formula & space group & case & functional & result \\
\hline
ZrMo2VS8 & Pmm2 & As substituting for S (next to 2 Mo and 1 V), 1 in 16 & r²SCAN+rVV10+SOC & DOS within ~0.4 eV of E$_{F}$ 0.553 states/eV per atom \\
L21 TiCu$_{2}$Al & - & substitutional Mg impurity at the Al site, 1-in-8 replacement & r2SCAN & DOS within ~0.4 eV of E$_{F}$ 0.396 states/eV per atom \\
NiAgAl$_{2}$ & Fm-3m & - & HSE03 & DOS within ~0.4 eV of E$_{F}$ 0.209 states/eV per atom; ΔH$_{mix}$ relative to NiAl (Pm-3m) and AgAl (Pm-3m) 39.42 meV/atom \\
TiCu$_{2}$ & Cmcm & - & r2SCAN & DOS within ~0.4 eV of E$_{F}$ 0.544 states/eV per atom \\
Sc$_{2}$SbTe & R-3m & - & PBEsol & DOS within ~0.4 eV of E$_{F}$ 0.513 states/eV per atom \\
A15 Ti$_{3}$Au & - & substitutional W impurity at the Au site, x_W = 25% & optPBE-vdW & DOS within ~0.4 eV of E$_{F}$ 1.365 states/eV per atom \\
NiAs-type SnCu & - & substitutional Au impurity at the Cu site, 1-in-16 replacement & PBEsol & DOS within ~0.4 eV of E$_{F}$ 0.301 states/eV per atom \\
HfTiMo$_{2}$N$_{2}$ & Pm & - & MS-B86bl & DOS within ~0.4 eV of E$_{F}$ 0.439 states/eV per atom \\
ZrTiSe$_{4}$ & P2/m & substitutional Zn impurity at the Ti site, 1-in-4 replacement & OFR2 & DOS within ~0.4 eV of E$_{F}$ 0.368 states/eV per atom \\
Ca3Cu2Al7 & C2/m & - & r2SCAN & DOS within ~0.4 eV of E$_{F}$ 0.352 states/eV per atom \\
Pd$_{13}$Te$_{3}$ & Fd-3m & substitutional Cd impurity at the Pd site (next to 10 Pd and 4 Te), 1-in-26 replacement & HISS & DOS within ~0.4 eV of E$_{F}$ 0.387 states/eV per atom \\
Fe3Co3Ni2 & R-3m & Pt substituting for Ni, 12.5% Pt & BEEF-vdW & DOS within ~0.4 eV of E$_{F}$ 1.132 states/eV per atom; degree of spin polarisation around E$_{F}$ -62.99 %; total spin moment m$_{s}$ of the cell 55.28 μB; highest spin magnetic moment among all atomic sites 2.648 μB \\